Calculated properties

KMnRhS<sub>3</sub> (R3m) / r²SCAN / μ₀M (noncollinearity allowed) 0.00 T / net magnetic moment per magnetic atom with unconstrained spin directions 0.00 μB
Ti₃FeCu₃NdO₁₂ (R3̄, #148) / r2SCAN+U (remark: 4f moments left out) / μ₀M (noncollinearity allowed) 0.11 T / net magnetic moment per magnetic atom with unconstrained spin directions 0.50 μB
Mn<sub>3</sub>B (P6<sub>3</sub>22) / r²SCAN / μ₀M (noncollinearity allowed) 0.00 T / ΔE = E(FM) − E(lowest order, noncollinear included) 134 meV per magnetic atom
Mn<sub>2</sub>Ir<sub>2</sub>Al (I4/mmm) / r²SCAN / μ₀M (noncollinearity allowed) 0.00 T / ΔE = E(FM) − E(lowest order, noncollinear included) 351 meV per magnetic atom